Compound, Symmetry, Case, Functional, Remark, γ_surf [J/m2], expt.
(100)-oriented Fe₂IrB₂ surface, #127, -, r²SCAN, -, 2.64, -
(110)-oriented GaTi₈N₄ surface, #87, -, r²SCAN, -, 2.14, -
(102)-oriented Ba₂MnSi₂O₇ surface, #113, -, r²SCAN, perhaps lowered by a distortion, 0.92, -
(110)-oriented AuCu3-type YPt₃ surface, -, -, r²SCAN, -, 1.88, -
(110)-oriented HfAu₂ surface, #139, -, GGA-PBEsol, -, 1.30, -
(311̄)-oriented Ti₂W₂C₃ surface, #12, -, r²SCAN, -, 1.99, -
ZrNiBi, F-43m, "(110) surface, no spin", r2SCAN+rVV10, -, 1.09, -
(201̄)-oriented Hf₅ZrN₆ surface, #12, -, r²SCAN, -, 1.66, -
(001)-oriented La₁₆RePd₁₅Sb₃₂ surface, #121, -, r2SCAN+rVV10, -, 1.07, -
Cs3GeTe3, C2/c, (210) surface, r2SCAN+rVV10, -, 0.31, -
(104)-oriented Cs₃(SeH)Se surface, #14, -, r2SCAN+rVV10, -, 0.26, -
NiB4, R-3m, "(01-12) surface, no spin", r2SCAN+rVV10, -, 2.34, -
(221)-oriented titania-II surface, -, -, r²SCAN, -, 1.18, "TiO2 (rutile, P42/mnm): mean surface energy 2.2 J/m² (calorimetry)"
(0001)-oriented Sc₈CN₃ surface, #166, -, r²SCAN, -, 1.44, -
(213̄0)-oriented Ba₃N surface, #193, -, r2SCAN+rVV10, -, 0.30, -
(011̄5)-oriented In₃Te₂ surface, #166, -, r2SCAN+rVV10, -, 0.36, -
(010)-oriented Ca₃Cu₂Zn₃ surface, #63, -, r²SCAN, -, 0.59, -
(001)-oriented MnFeSi₂ surface, #4, -, r²SCAN, -, 1.89, -
(211)-oriented B2 RhGa surface, #221, -, r²SCAN, -, 1.49, -
Sr5YO6, C2/m, (10-1) surface, r²SCAN, -, 0.45, -
(201)-oriented Mg₁₆Sn₈Ge₈BiP₃₁ surface, #1, -, r²SCAN, -, 0.80, -
(022̄1)-oriented YNi₆Ge₄ surface, #166, -, r²SCAN, -, 1.19, -
CrFe4, Fmmm, (010) surface, r²SCAN, -, 2.27, -
NiAuBi2, P-3m1, "(01-11) surface, no spin", r²SCAN, -, 0.67, -
(123̄2)-oriented SrCa₇Ta₁₂O₃₈ surface, #146, -, r²SCAN, -, 0.97, -
(201̄)-oriented La₆Rh₃Au surface, #11, -, r²SCAN, -, 0.64, -
(210)-oriented ordered Mg₀.₂₅Zn₀.₇₅Te surface, #215, -, r2SCAN+rVV10, -, 0.55, -
(210)-oriented SrInBi surface, #62, -, r2SCAN+rVV10, -, 0.51, -
(210)-oriented CaPd₄Sb₂ surface, #136, -, r²SCAN, -, 0.95, -
(101̄0)-oriented Ti₃TaAl₂C₂ surface, #156, -, r2SCAN+rVV10, -, 2.39, -
Sc3CuN, Imma, (101) surface, r²SCAN, -, 1.53, -
(321)-oriented W₃Al surface, #223, -, r²SCAN, -, 3.33, -